First-principles data

formula; system; method; remark; shortest vacancy–Si distance after geometry optimization [angstrom]; shortest vacancy–O distance after geometry optimization [angstrom]; shortest vacancy–Ni distance after geometry optimization [angstrom]; shortest vacancy–Hf distance after geometry optimization [angstrom]; relaxed nearest-neighbour distance from the displaced O to Si [angstrom]; relaxed nearest-neighbour distance from the displaced O to Ni [angstrom]
Pca2_1 HfO2(001) ferroelectric capacitor with NiSi2(110) top and bottom electrodes in short circuit; 8 cation planes thick, fluorite-type NiSi2 strained to fit the film, abrupt single-domain model, polarization counted from cubic fluorite, polarized from bottom to top, with one O moved from the film's outermost layer into the electrode at the top interface, one per 79 Å², neutral cell; r2SCAN+rVV10; not checked against measurements; 1.57; 1.96; 2.56; 1.87; 1.67; 1.89